[PET-OMat-S (machine-learned potential)] orthorhombic SrBi2S4 (Cmcm, no. 63) (remark: without LO-TO splitting): ω_max(Γ) = 280 cm⁻¹